Calculated properties

FeTi2Si2 [C2/m] was studied in PET-OMat-S (machine-learned potential), where its lowest optical phonon at the zone centre (negative if imaginary) equals 142.2 cm⁻¹. Ga5InTeSe5 [Cm, No. 8] was studied in rVV10, where its lowest optical phonon at the zone centre (negative if imaginary) equals 45.03 cm⁻¹. PtNi2CuAl4 [P4mm] was studied in MACE-MPA-0 (machine-learned potential), where its lowest optical phonon at the zone centre (negative if imaginary) equals 65.23 cm⁻¹. AuSbTe [C2/c] was studied in DFT-PBEsol (remark: doubtful: it relaxed to a cell whose proportions differ from the given one's by over 8%), where its lowest optical phonon at the zone centre (negative if imaginary) equals 35.65 cm⁻¹. Ti5TaCo6 [Cmmm] was studied in MACE-MPA-0 (machine-learned potential), where its lowest optical phonon at the zone centre (negative if imaginary) equals 64.00 cm⁻¹. CuMgNaF6 [P312, No. 149] was studied in SevenNet-l3i5 (machine-learned potential), where its lowest optical phonon at the zone centre (negative if imaginary) equals 124.7 cm⁻¹. Na5RbAs2 [Immm, No. 71] was studied in MACE-MPA-0 (machine-learned potential), where its lowest optical phonon at the zone centre (negative if imaginary) equals 29.90 cm⁻¹. SrMg2PtSi [I4mm] was studied in DFT-PBEsol, where its lowest optical phonon at the zone centre (negative if imaginary) equals 91.80 cm⁻¹. Within PET-OMAD-S (machine-learned potential), Ga2ZnAg4Ca [R-3m, No. 166] is found to have a lowest optical phonon at the zone centre (negative if imaginary) of 39.74 cm⁻¹. HfSeH2 [R-3m] was studied in rVV10, where its lowest optical phonon at the zone centre (negative if imaginary) equals 41.02 cm⁻¹. Within PET-OMat-S (machine-learned potential), Rh2Cr [P63/mmc, No. 194] is found to have a lowest optical phonon at the zone centre (negative if imaginary) of 62.89 cm⁻¹. Cd6S5Te [C2, No. 5] was studied in DFT-PBEsol, where its lowest optical phonon at the zone centre (negative if imaginary) equals 42.89 cm⁻¹. Within DFT-PBEsol, Rh2Mo [Pnma, No. 62] is found to have a lowest optical phonon at the zone centre (negative if imaginary) of 123.5 cm⁻¹. Mo2W4Ta3 [P-3m1, No. 164] was studied in EAM (force field), where its lowest optical phonon at the zone centre (negative if imaginary) equals 95.18 cm⁻¹. Sn2CeMg [I-42m, No. 121] was studied in MACE-MPA-0 (machine-learned potential), where its lowest optical phonon at the zone centre (negative if imaginary) equals 45.54 cm⁻¹. Within DFT-PBEsol, CrRb3H6 [Fm-3m, No. 225] is found to have a lowest optical phonon at the zone centre (negative if imaginary) of 70.07 cm⁻¹. Mg6InBi5 [P-1] was studied in DFT-PBEsol, where its lowest optical phonon at the zone centre (negative if imaginary) equals 18.77 cm⁻¹. Within DFT-PBEsol, Ti2Ru3Ga [P4/mmm] is found to have a lowest optical phonon at the zone centre (negative if imaginary) of 112.3 cm⁻¹. Within PET-OMat-S (machine-learned potential), Cu3Au2 [I4/mmm, No. 139] is found to have a lowest optical phonon at the zone centre (negative if imaginary) of 76.93 cm⁻¹. Fe3Al2B2 [Cmmm] was studied in SevenNet-0 (machine-learned potential), where its lowest optical phonon at the zone centre (negative if imaginary) equals 128.1 cm⁻¹. Within SevenNet-l3i5 (machine-learned potential), Ga5MnSc6 [Immm, No. 71] is found to have a lowest optical phonon at the zone centre (negative if imaginary) of -33.51 cm⁻¹. SrCa2Al [P4/mmm] was studied in DFT-PBEsol, where its lowest optical phonon at the zone centre (negative if imaginary) equals 65.80 cm⁻¹. GaZnNb [P4/nmm, No. 129] was studied in DFT-PBEsol, where its lowest optical phonon at the zone centre (negative if imaginary) equals 88.17 cm⁻¹. Within DFT-PBEsol, Sc2TeSe [R-3m, No. 166] is found to have a lowest optical phonon at the zone centre (negative if imaginary) of 123.1 cm⁻¹.